DFT results

r2SCAN with half a core hole run on low-density a-InGaZnO4 (ρ = 5.24 g/cm³), O atom (neighbours Ga at 1.87 Å (which has 4 O), In at 2.06 Å (4 O), Zn at 2.14 Å (4 O); 2.46 Å from the defect) at an O vacancy (charge +2; the missing O was bonded to 2 Ga and 1 Zn; nearest metals Zn at 1.7 Å, Ga at 2.6 Å, Ga at 2.8 Å, Ga at 3.6 Å and Ga at 3.7 Å) (remark: such values missed their lab check; a learned potential made the glass; includes a lasting rearrangement of the glass) finished: O K-edge absorption onset shift relative to the same atom without the defect = -0.07 eV, O K-edge absorption centroid shift relative to the same atom without the defect = -0.64 eV